Simulation summary

| crystal | space group | case | theory | result |
|---|---|---|---|---|
| Ta₃W₂CN₄ | P3m1 | using the Ta₃Zr₂CN₄ cell parameters | GGA-PBEsol | density of states within about 0.2 eV of the Fermi level 0.230 states/eV per atom; shear modulus (Hill average) 191.5 GPa; Young's modulus (Hill average) 463.2 GPa; elastic constant C11 515.3 GPa; elastic constant C12 126.8 GPa; elastic constant C13 110.4 GPa |
| LaAgInGa2 | Imm2 | on the lattice of LaCuInGa2 | r²SCAN | density of states within about 0.2 eV of the Fermi level 0.269 states/eV per atom |
| MnFe₄Pd₄Ni | P4mm | - | WC | density of states within about 0.2 eV of the Fermi level 0.689 states/eV per atom; spin polarisation near the Fermi level -49.29 %; largest spin moment on one atom 3.328 μB |
| ordered Al₀.₅Ga₀.₅ | R3̄m | -1% (0001) biaxial strain | LAK | density of states within about 0.2 eV of the Fermi level 0.363 states/eV per atom; mean Fermi velocity 15.14 10⁵ m/s |
| Ca₂TiBiO₆ | R3 | using the Ca₂SnBiO₆ cell parameters | DFT-LDA | density of states within about 0.2 eV of the Fermi level 0.390 states/eV per atom |
| vanadium disulfide | P4₂/mnm | [001], [110] shear strain component = +2.25% | GGA-PBEsol | density of states within about 0.2 eV of the Fermi level 0.813 states/eV per atom; energy relative to the unstrained cell 1.793 meV/atom; shear stress 1.574 GPa |
| Cu₂HgGeSeTe₃ | Cm | - | vdW-DF3-opt1 | density of states within about 0.2 eV of the Fermi level 0.085 states/eV per atom |
| Ru₂CoAl₃ | Cmmm | - | GGA-PBEsol | density of states within about 0.2 eV of the Fermi level 0.769 states/eV per atom |
| palladium(II) selenide | R3̄m | - | optB86b-vdW | density of states within about 0.2 eV of the Fermi level 0.575 states/eV per atom; mean Fermi velocity 6.421 10⁵ m/s |
| Sb₃Se₂S₂ | C2/m | - | r²SCAN | density of states within about 0.2 eV of the Fermi level 0.296 states/eV per atom |
| Hf₃Zr₂N₄ | C2/m | +2.4% (001) biaxial strain, out-of-plane dimension fixed | r²SCAN | density of states within about 0.2 eV of the Fermi level 0.390 states/eV per atom; energy relative to the unstrained cell 24.19 meV/atom; mean in-plane stress, positive in tension 11.87 GPa |
| LaPtAlGe | Cmcm | +2% uniaxial strain along [010] | TM | density of states within about 0.2 eV of the Fermi level 0.601 states/eV per atom |